Simulation summary

r²SCAN gives a randomly substituted solid solution of MgTi0.875Ge0.125O3 (R-3, #148) a ΔEf of -3.1 eV/atom.